Calculated properties

At the GGA-PBE level, Cd3ZnSe4 in Cm shows a harmonic average of the effective mass of holes over crystal directions of 0.196 m_0.

According to LDA, monoclinic B₅AlN₃Sb₃ in No. 6 (remark: doubtful: it includes the strain energy of another functional's geometry) has a formation energy of 0.14 eV atom⁻¹.

At the GGA-PBE level, a sheet of WS2 (+0.5% biaxial strain in its plane) shows a calculated band gap of 1.71 eV.

At the SCAN level, orthorhombic Sn₂GeSiO₈ in No. 65 shows a harmonic average of the effective mass of holes over crystal directions of 1.446 m_0.

According to PBE+D3(BJ), trigonal NbWMo₂Se₈ in No. 156 (-1% biaxial strain in the (0001) plane) has a V/N of 19.8 Å3/atom.

According to LDA, ScZnAlO4 in R3m has a conduction-band effective mass of 0.42 m_0.

At the PBE0 level, rhombohedral LaBi₂FeO₆ in No. 146 (at 20 GPa) shows a largest local magnetic moment (spin contribution) of 4.157 Bohr magnetons.

According to LDA+U, orthorhombic Mg₂CdWO₆ in No. 44 has a conduction-band effective mass of 0.52 m_0.

According to MACE-MPA-0+D3(BJ) (machine-learned potential), rhombohedral InGaS₂ in No. 160 (on the lattice of InGaSe2) has a polycrystalline shear modulus in the Voigt-Reuss-Hill approximation of 16.11 GPa, an aggregate Young's modulus Y (VRH) of 36.75 GPa, a C11 of 65.06 GPa, a C12 of 16.74 GPa, a C13 of -0.31 GPa and a C33 of 20.97 GPa.

According to LDA, orthorhombic Na₂Bi₂S₃Se in No. 44 (-0.8% uniaxial strain along [001]) (remark: doubtful: the k-points may have missed a band edge, or a crossing of bands) has a calculated band gap of 0.49 eV.

According to HSE06@PBE, rhombohedral YIn₃O₆ in No. 146 (on the lattice of BiIn3O6) has a calculated band gap of 3.25 eV.

According to SevenNet-0+D3(BJ) (machine-learned potential), HfZrTi2O8 in I-4m2 has a V/N of 12.4 Å3/atom.